Simulation summary

- HF with O=C(O)C(Cl)(Cl)Cl as an additive (temperature 190 °C, pressure 500 Pa): B3LYP-D3(BJ) (remark: the pressure is the additive's, beside 1,000 Pa of HF) E_saddle (helper, nitride) -0.45 eV, E(TS) on oxide with the co-reactant 0.22 eV
- HF/TFA (250 °C, 5000 Pa): B3LYP-D3(BJ) saddle energies with OrbMol vibrations in Eyring rates (remark: the pressure is the additive's, beside 1,000 Pa of HF) additive-assisted fraction of nitride ER 0.96, common logarithm of the nitride etching rate in nanometres per minute -1.46, log10 selectivity towards nitride 4.23